DFT results

trigonal divanadium nitride [P$\bar{3}$1m], $\mathrm{In_{N}}$ defect, the lowest of the inequivalent sites
functional: DFT-r2SCAN
Bader charge of In: -0.91 e
magnetic moment of In: 0 μB
relaxation volume: 18.3 Å³
shortest In-V distance: 2.35 Å

NiSi2 [Fm-3m], In migration by the vacancy mechanism, on Si's site, paired with a vacancy of Si
functional: DFT-r2SCAN
Bader charge of In (in the lowest state): 0.62 e
magnetic moment of In (in the lowest state): 0 μB
relaxation volume (in the lowest state): -0.7 Å³
shortest In-Ni distance (in the lowest state): 2.43 Å
shortest In-Si distance (in the lowest state): 2.75 Å

bare InAs(110), surface In atom (bonded to 3 As, and to N of the adsorbate; 0.2 Å below the adsorbate-free surface's top heavy atom) beside the adsorbed product of the step SiMe3(NMe2) → SiMe3* + NMe2*, coverage 0.64 per nm²
functional: r2SCAN on r2SCAN+rVV10 geometries
remark: the product may have lower forms
Bader charge of In (ground state): 1.03 e
Bader charge of In (with the core hole, counting its charge): 1.17 e

In substituting for Ru in amorphous Ru$_{70}$Ta$_{30}$, mean over sites
functional: DFT-r2SCAN
remark: a learned potential made the glass
Bader charge of In: 0.26 e
Bader volume of In: 15.6 Å³
magnetic moment of In: 0 μB
distance from In to its nearest atom: 2.65 Å

zinc-blende InP [F-43m], Li on In's site, charge -2, atom: In with 4 P at 2.52 to 2.58 Å, 4.1 Å from the defect
functional: DFT-r2SCAN
Bader charge of In (ground state): 0.81 e
change in the Bader charge of In (from the perfect crystal): -0.01 e

hexagonal palladium silicide [P$\bar{6}$2m], $\mathrm{In_{i}}$ defect
functional: DFT-r2SCAN
Bader charge of In: 0.68 e
magnetic moment of In: 0 μB
relaxation volume: 23.8 Å³
shortest In-Pd distance: 2.56 Å
shortest In-Si distance: 2.86 Å

an extra In atom in amorphous Ta75Si25, relaxed from the largest voids, mean over sites
functional: DFT-r2SCAN
remark: a learned potential made the glass
Bader charge of In (at the easiest hop's saddle): -0.43 e
Bader volume of In (at the easiest hop's saddle): 18.6 Å³
magnetic moment of In (at the easiest hop's saddle): 0 μB
distance from In to its nearest atom (at the easiest hop's saddle): 2.55 Å

zincite (zinc(II) oxide), $\mathrm{In_{Zn}}$–$\mathrm{Na_{Zn}}$ pair, charge 0, atom: In with 4 O at 2.02 to 2.09 Å, part of the defect
functional: DFT-r2SCAN
Bader charge of In (ground state): 1.80 e

bare bixbyite In2O3(111), surface In atom (bonded to 5 O, and to O of the adsorbate; 0.8 Å below the adsorbate-free surface's top heavy atom; one of 2 alike) beside intact adsorbed HCOOH, coverage 0.56 per nm²
functional: r2SCAN on r2SCAN+rVV10 geometries
remark: at best metastable, as a reacted form is lower; a bond of the surface opens
Bader charge of In (ground state): 1.95 e
Bader charge of In (with the core hole, counting its charge): 2.38 e
range of the initial-state In 3d5/2 shifts over the like atoms (highest less lowest): 0.18 eV

cubic ruthenium aluminide [Pm$\bar{3}$m], indium diffusion via vacancies, on Al's site, paired with a vacancy of Al
functional: DFT-r2SCAN
remark: a structure wasn't relaxed in its final electronic state; in the lowest pair an atom of Ru has filled the Al vacancy and left its own site empty
Bader charge of In (in the lowest state): 0.44 e
magnetic moment of In (in the lowest state): 0 μB
relaxation volume (in the lowest state): 5.2 Å³
shortest In-Ru distance (in the lowest state): 2.62 Å
shortest In-Al distance (in the lowest state): 2.93 Å

hydroxylated m-HfO$_{2}$($\bar{1}$11) slab with 2.3 singly coordinated and 2.3 bridge-bonded OH groups per nm² of surface, In atom (in C2H6In; bonded to 2 C, and to 2 O of the surface) of the adsorbed product of the step O-H* + InMe3 → O-InMe2* + CH4, coverage 0.76 per nm²
functional: r2SCAN on r2SCAN+rVV10 geometries
remark: the product may have lower forms
Bader charge of In (ground state): 1.43 e
Bader charge of In (with the core hole, counting its charge): 1.84 e
adsorbate's gain of Bader electrons with the core hole (which overstates the charge transfer): 0.22

added In atom in a-TaB$_{2}$, relaxed from the largest voids, mean over sites
functional: DFT-r2SCAN
remark: a learned potential made the glass
Bader charge of In (at rest): 0.32 e
Bader volume of In (at rest): 15.2 Å³
magnetic moment of In (at rest): 0 μB
distance from In to its nearest atom (at rest): 2.21 Å

cubic hafnium monocarbide [Fm$\bar{3}$m], interstitial indium ($\mathrm{In_{i}}$) diffusion
functional: DFT-r2SCAN
Bader charge of In (at the transition state): 0.62 e
magnetic moment of In (at the transition state): 0 μB
relaxation volume (at the transition state): 29.9 Å³
shortest In-C distance (at the transition state): 1.99 Å
shortest In-Hf distance (at the transition state): 2.34 Å

cubic niobium monocarbide [Fm$\bar{3}$m], interstitial indium ($\mathrm{In_{i}}$) diffusion
functional: DFT-r2SCAN
Bader charge of In (in the lowest state): -0.16 e
magnetic moment of In (in the lowest state): 0 μB
relaxation volume (in the lowest state): 25.1 Å³
shortest In-C distance (in the lowest state): 2.16 Å
shortest In-Nb distance (in the lowest state): 2.51 Å

zinc-blende ZnSe [F$\bar{4}$3m], $\mathrm{Cl_{Se}}$–$\mathrm{In_{Zn}}$ pair, charge 0, atom: In with 3 Se at 2.72 to 3.08 Å, 1 Zn at 2.74 Å and 1 Cl at 2.94 Å, part of the defect
functional: DFT-r2SCAN
Bader charge of In (ground state): 0.72 e